{"compound": "rhombohedral BiCrS₂", "space_group": "R3̄m", "method": "DFT (r2SCAN)", "d_NN(Cr–S) [angstrom]": 2.40, "d_NN(Bi–S) [angstrom]": 2.81}
{"compound": "monoclinic NaBa₂Ni₃O₆", "space_group": "C2/m", "method": "r2SCAN+U", "d_NN(Ni–O) [angstrom]": 1.84, "d_NN(Na–O) [angstrom]": 2.37, "d_NN(Ba–O) [angstrom]": 2.73}
{"compound": "monoclinic Ca₃La₂Ge₄", "space_group": "P2₁/c", "method": "DFT (r2SCAN)", "d_NN(Ge–Ge) [angstrom]": 2.58, "d_NN(Ca–Ge) [angstrom]": 3.00, "d_NN(La–Ge) [angstrom]": 3.16}
{"compound": "orthorhombic Y₃IrSn₂", "space_group": "Pnma", "method": "DFT (r2SCAN)", "d_NN(Ir–Sn) [angstrom]": 2.74, "d_NN(Y–Ir) [angstrom]": 2.88}
{"compound": "orthorhombic RbMnOSe", "space_group": "Pmmn", "method": "DFT (r2SCAN)", "d_NN(Mn–O) [angstrom]": 2.08, "d_NN(Mn–Se) [angstrom]": 2.66, "d_NN(Rb–O) [angstrom]": 2.85, "d_NN(Rb–Se) [angstrom]": 3.26}
{"compound": "tetragonal MgZn₂In", "space_group": "P4/mmm", "method": "DFT (r2SCAN)", "d_NN(Mg–Zn) [angstrom]": 2.95, "d_NN(Zn–In) [angstrom]": 2.95}
{"compound": "tetragonal Sr₂La₄As₃O₂", "space_group": "I4/mmm", "method": "r2SCAN+rVV10", "d_NN(La–O) [angstrom]": 2.46, "d_NN(Sr–O) [angstrom]": 2.46, "d_NN(La–As) [angstrom]": 3.11, "d_NN(Sr–As) [angstrom]": 3.18}
{"compound": "monoclinic dysprosium(III) iodate", "space_group": "P2₁/c", "method": "DFT (r2SCAN)", "d_NN(I–O) [angstrom]": 1.80, "d_NN(Dy–O) [angstrom]": 2.30}
{"compound": "monoclinic LiGe₂O₂(AsO₄)", "space_group": "C2/c", "method": "DFT (r2SCAN)", "d_NN(Ge–O) [angstrom]": 1.73, "d_NN(As–O) [angstrom]": 1.82, "d_NN(Li–O) [angstrom]": 2.02}
{"compound": "Hf3Ir7Si4", "space_group": "C2/m", "method": "DFT (r2SCAN)", "d_NN(Ir–Si) [angstrom]": 2.30, "d_NN(Hf–Si) [angstrom]": 2.76, "d_NN(Hf–Ir) [angstrom]": 2.84}
{"compound": "C18H14N4O6Zn", "space_group": "P-1", "method": "r2SCAN+rVV10", "d_NN(Zn–N) [angstrom]": 2.06}
{"compound": "trigonal BaCaZn₂Si₂", "space_group": "P3̄m1", "method": "DFT (r2SCAN)", "d_NN(Zn–Si) [angstrom]": 2.47, "d_NN(Ca–Zn) [angstrom]": 3.16, "d_NN(Ba–Si) [angstrom]": 3.48}
{"compound": "triclinic PuS₂O₉", "space_group": "P1̄", "method": "r2SCAN+U", "d_NN(S–O) [angstrom]": 1.42, "d_NN(Pu–O) [angstrom]": 1.72}
{"compound": "SrBiBSe4", "space_group": "C2/m", "method": "r2SCAN+rVV10", "d_NN(B–Se) [angstrom]": 1.92, "d_NN(Bi–Se) [angstrom]": 2.67, "d_NN(Sr–Se) [angstrom]": 3.18}
{"compound": "CuMn2(PO4)3", "space_group": "P-1", "method": "r2SCAN+U", "d_NN(P–O) [angstrom]": 1.49, "d_NN(Mn–O) [angstrom]": 1.83, "d_NN(Cu–O) [angstrom]": 1.91}
{"compound": "Ag2GeO4", "space_group": "Fddd", "method": "DFT (r2SCAN)", "d_NN(Ge–O) [angstrom]": 1.77, "d_NN(Ag–O) [angstrom]": 2.11}